Calculated properties

r2SCAN gives Hf substituting for Y (13-fold site) in Y6Co2Zn (space group Immm) (1 in 24) a substitution energy E_sub of 0.30 eV.
r2SCAN+D3(BJ) gives a substitutional tin impurity at the tantalum site (SnTa) in 1T-tantalum(IV) sulfide (1/18 substitution) a substitution energy E_sub of 2.58 eV.
r2SCAN+D3(BJ) gives a substitutional antimony impurity at the nitrogen site (SbN) (site 1 of 6) in Sc4InAlN6 (space group Pmm2) (1/24 substitution) a substitution energy E_sub of 7.89 eV.
HSE06+D3(BJ) predicts that a substitutional strontium impurity at the niobium site (SrNb) in 2H-niobium disulphide (1/8 substitution) has a substitution energy E_sub of 2.91 eV.